Crystal  Symmetry  Case  Method  Remark  Result
(100) monoclinic niobium manganese germanide NbMnGe4 surface  #12  8.4 Å thick film  GGA-PBE  -  magnetic moment per atom 0.37 μB/atom
(110) zinc-blende BAs surface  -  15.3 Å thick film  PBE+D3(BJ)  -  conduction band minimum below the vacuum level 4.68 eV
monoclinic ordered Hf0.5Zr0.5SeTe  #8  sheet, 1L  rev-vdW-DF2  -  electronic DOS in a window of about ±0.2 eV centered on the Fermi energy 0.180 states/eV per atom
cadmium chloride CdCl2  -  Br-on-Cl substitution (Br_{Cl}) in a sheet, sublattice concentration 1/24  TPSS  -  conduction band minimum below the vacuum level 3.80 eV
ThGeSe  I4/mmm  neutral Se vacancy, 30-atom cell, from the pure elements  r²SCAN  -  E_form 4.45 eV
(11-20) rhombohedral TiTaCAl surface  #160  4.6 Å thick film  GGA-PBE  -  electronic DOS in a window of about ±0.2 eV centered on the Fermi energy 0.602 states/eV per atom
hexagonal sodium niobium selenide NaNbSe2  #194  Ba-on-Na substitution (Ba_{Na}), 25% Ba doping, +1.2% biaxial strain in the (0001) plane  HSE  doubtful  net μ_spin per cell 0.040 μB; maximum atom-resolved spin moment 0.017 μB
(010) orthorhombic ordered TaAs0.5P0.5 surface  #44  5.1 Å thick film  GGA-PBE  -  avg. NN distance rNN 2.502 Å; slab thickness between the outermost nuclei 3.677 Å; smallest interatomic separation 2.442 Å